Calculated properties

r2SCAN+rVV10 gives K2ZnCoH6 (P-3m1, no. 164) a density of states within about 0.2 eV of the Fermi energy of 0.139 states/eV per atom, a spin polarization near the Fermi level of 99.90 % and a maximum site-projected spin moment of 0.782 Bohr magnetons.
r2SCAN+D3(BJ) gives CdI2-type ZrTe2 a density of states within about 0.2 eV of the Fermi energy of 0.227 states/eV per atom and a ⟨vF⟩ of 3.911 10⁵ m/s.